Calculated properties

formula  space group  functional  saturation magnetisation μ_0M_s [T]
LiSrPuSe$_3$  P2$_1$/m, no. 11  r²SCAN+rVV10  0.36
CsMnScCl$_6$  P312, no. 149  r²SCAN+U+rVV10  0.20